Simulation summary

β-SiC, Hf-on-C substitution (HfC), q = +2, Hf displaced from the lattice site on relaxation, similar to a vacancy–interstitial complex, without phonon–carrier scattering by r2SCAN + T-matrix and Boltzmann transport (remark: this method missed its lab check on dopants that give free carriers; the defect's scattering is probably a little low; may not be converged in the phonon mesh) → k$_L$ (300 K, defect conc. 1e17 cm⁻³) 497 W/m·K, lattice thermal conductivity at 300 K for a defect concentration of 1 × 10¹⁸ cm⁻³ 450 W/m·K, phonon thermal conductivity at 300 K and a defect density of 1 × 10¹⁹ cm⁻³ 303 W/m·K, κ$_L$ at 300 K with 1 × 10²⁰ defects/cm³ 118 W/m·K